| Compound | Space group | System | Method | Remark | Result |
|---|---|---|---|---|---|
| AlN(10-10) passivated with NH2 on Al and H on N, one on each top-layer atom | - | reaction N-H* + AlHMe2 → N-AlMe2* + H2 (first ligand exchange), in-plane supercell area 0.93 nm² | transition-state theory on r2SCAN+rVV10 | this method missed its lab check on barriers | log10 of the rate constant in s⁻¹ from the adsorbed state at 100 °C 3.0; log10 of the rate constant in s⁻¹ from the adsorbed state at 200 °C 5.1; log10 of the rate constant in s⁻¹ from the adsorbed state at 300 °C 6.5; log10 of the rate constant in s⁻¹ from the adsorbed state at 400 °C 7.4 |
| CH2CF2 adsorbed on Ir(100) | - | - | detailed balance with unit sticking on RPBE//rev-vdW-DF2 | the same calculation in rev-vdW-DF2 missed its lab check on binding energies | log10(k_des/s⁻¹) at 200 °C 9.2; log10(k_des/s⁻¹) at 300 °C 10.5; log10(k_des/s⁻¹) at 400 °C 11.4 |
| In-Ga-O in the amorphous phase (In:Ga at. ratio 1:5) | - | Ga atom (bonded to 4 O; 3.45 Å from the defect) at interstitial H (charge -1; as H on metal; nearest metals In at 1.8 Å, In at 2.0 Å, Ga at 2.8 Å, Ga at 2.8 Å and In at 3.2 Å) | r2SCAN | not checked against measurements; a learned potential made the glass; usually not the lowest form at this charge; includes a lasting rearrangement of the glass; without the cell's charged background, about 0.2 eV higher per unit of positive charge; with the core hole its sign may differ | initial-state ΔBE(Ga 1s) vs. the Ga mean in the defect-free film 0.22 eV; initial-state gallium 1s core-electron binding energy minus that of the same atom without the defect 0.13 eV |
| SiHCl3* → SiCl3* + H* on Co/Si-terminated CoSi(100) with 3.4 preadsorbed CH2CHCH2 per nm² | - | slab cell with a surface area of 1.17 nm² | RPBE//rev-vdW-DF2 | the layer rearranges into a higher form than its reference, and a lower one may exist; the clean surface's value is doubtful | transition-state energy relative to that on the clean surface, both referenced to the gas phase 1.17 eV |
| MoP | P-6m2 | K migration by the vacancy mechanism, on Mo's site, paired with a vacancy of Mo | r2SCAN | a structure wasn't relaxed in its final electronic state | Bader charge of K in the lowest-energy configuration 0.58 e; magnetic moment of K in the lowest-energy state 0 μB; defect-induced volume change upon relaxation, lowest-energy state 12.9 Å^3; minimum K-P distance in the ground state 2.59 Å; minimum K-Mo distance in the ground state 3.21 Å |
| m-HfO2 | - | bismuth atom occupying a hafnium lattice site, charge 0, spin 1/2, about C1 symmetry, nucleus: O with 2 Hf at 2.06 to 2.07 Å and 1 Bi at 2.19 Å, 2.19 Å from the atom with the most spin | HSE06 | this charge is never the stable one | ¹⁷O principal hyperfine coupling constant (smallest in magnitude) -2.59 MHz; oxygen-17 hyperfine interaction tensor eigenvalue with the middle absolute value -2.77 MHz; ¹⁷O principal hyperfine coupling constant (largest in magnitude) -43.2 MHz; core-polarization contribution to the ¹⁷O isotropic hyperfine coupling constant 11.2 MHz |
| the reaction SiClF* → SiCl* + F* on Mo/Si-terminated tetragonal MoSi2(110) | - | - | harmonic transition-state theory on rev-vdW-DF2 | this method missed its lab check on barriers | log10 k_fwd (s⁻¹) at 200 °C 3.5; log10 k_fwd (s⁻¹) at 300 °C 5.1; log10 k_fwd (s⁻¹) at 400 °C 6.3; log10 of the reverse rate constant in s⁻¹ at 300 °C, per site at unit coverages 7.5 |
| the aqueous cleavage of the Sn-N bond of Sn(OH)3-NHSn(OH)3 (a cluster model of the oxidised surface of a nitride of Sn) by H3PO4 | - | 3 further explicit waters, etchant at 1 mol/L, a path on which the metal first binds the new group | ωB97M-V/C-PCM//B3LYP-D4 | this method missed its lab check; includes the metal's uptake of water; the metal may hold too few waters; forms with a further bridge, which can be much lower, were left out | complexation free energy at 25 °C (reactant complex minus separated reactants) -112.3 kJ mol⁻¹; Gibbs free energy difference ΔG at 25 °C of transition state 1 (Sn-O formation accompanied by H transfer) with respect to the sum of the isolated reactants -100.7 kJ mol⁻¹; ΔG(separated reactants → intermediate) at 25 °C, with the bond still intact and a new ligand other than water on the metal -131.3 kJ mol⁻¹; Gibbs free energy of the product complex relative to the separated reactants at 25 °C -156.6 kJ mol⁻¹ |
| amorphous mixed oxide of indium, gallium and zinc in the atomic proportions 2:1:1 | - | mean spectrum of 8 random O atoms, non-defective cell, melt-quench realization 6, spectrum broadened by 1 eV, photon energies calibrated using the experimental ZnO peak | LAK with a full core hole on r2SCAN geometries | not checked against measurements; a learned potential made the glass | O K-edge XAS peak cross-section (1st of 2 peaks) 0.98 Mb; O K-edge XANES peak height (absolute cross section, 2nd of 2 peaks) 0.72 Mb |
| the reaction Ti(CH3CH(CH3)O)3(CH3C(CH3)O)* → Ti(CH3CH(CH3)O)3* + CH3C(CH3)O* on Si/Ti-terminated Ti5Si3(0001) | - | - | r2SCAN+rVV10//rev-vdW-DF2 | this method puts whole depositions too far uphill; run without spin, with rev-vdW-DF2's change with spin added; the program warned about an electronic state | ΔE_rxn (species adsorbed separately) -1.64 eV |
| α-Ge | - | substitutional bismuth impurity complexed with a substitutional bismuth impurity, at the measured lattice, charge 0, atom: Ge with 3 Ge at 2.42 to 2.48 Å and 1 Bi at 2.66 Å, 2.7 Å from the defect | r2SCAN ΔSCF | such values missed their lab check; one k-point can split like atoms by about 0.3 eV | Ge 2p core-electron binding energy shift (ΔCEBE) relative to the pristine lattice -0.21 eV; initial-state term of ΔE_B(Ge 2p) (defective minus perfect crystal) -0.06 eV; final-state term of the Ge 2p CLS (referenced to the defect-free bulk) -0.15 eV |
| amorphous mixed oxide of indium, gallium and zinc in the atomic proportions 10:1:1 | - | In atom (bonded to 5 O and 1 H; to 6 O without the defect; 2.20 Å from the defect) at an O vacancy holding one H (charge +1; as H on metal; the missing O was bonded to 1 In, 1 Ga and 1 Zn; nearest metals Ga at 1.8 Å, Zn at 2.0 Å, In at 2.2 Å, In at 3.3 Å and In at 3.7 Å) | HSE06 on r2SCAN geometries | such values missed their lab check, which had only other elements; a learned potential made the glass; the structure isn't a minimum in HSE06 | quadrupole coupling constant C_Q of ¹¹⁵In 222 MHz |